* hydroxylated monoclinic HfO2(-111) surface with 2.3 terminal and 2.3 bridging OH groups per nm², inhibitor layer of aniline (bound by aniline + OH* → C6H6N* + H2O), A = 1.31 nm² per cell: HSE06-D3(BJ)//r²SCAN+rVV10 (remark: r2SCAN+rVV10 missed its lab check on layers' densities and losses) stepwise reaction energy per added molecule for a coverage increase from 0 to 0.8 molecules/nm² -0.04 eV